## GaNaSeTe (space group P-6m2, No. 187)
r2SCAN+D3(BJ) results
average DOS within approximately ±0.2 eV of the Fermi level: 0.770 states/eV per atom

## ZrNbCN (space group P4/mmm)
LDA (VWN) results
average DOS within approximately ±0.2 eV of the Fermi level: 0.373 states/eV per atom
⟨vF⟩: 7.595 10⁵ m/s